Calculated properties

Si(111) with a single hydrogen atom chemisorbed on each first-layer silicon atom, etch step (*Si)SiHF2 + H2O(g) → *SiH + SiHF2(OH)(g) (H2O breaking the last Si-Si back bond), 1.15 nm² cell by RPBE//r2SCAN+rVV10 (remark: not checked against measurements) -> adsorption energy ΔE_ads of the unreacted species (more negative = more strongly bound) 0.03 eV, energy of reaction for infinitely separated reactants and products -1.07 eV, energy of reaction from infinitely separated reactants to surface-bound products prior to desorption -0.96 eV, desorption energy E_des of the volatile product -0.11 eV
amorphous SiO2 with 4.1 × 10¹⁴ Si-CH3 groups/cm², etch step (*O)3Si(CH3) + HCl(g) → (*O)2SiCl(CH3) + *OH (HCl breaking the Si-O back bond), at the Si that starts bonded to O at 1.62, O at 1.64, O at 1.67 and C at 1.85 Å, whose 1.62 Å bond breaks, 1.45 nm² cell by RPBE//r2SCAN+rVV10 (remark: not checked against measurements; one patch of a glass that a learned potential made; one site of one small amorphous model) -> adsorption energy ΔE_ads of the unreacted species (more negative = more strongly bound) -0.04 eV, E(product) − E(separated reactants) at the best site found -1.43 eV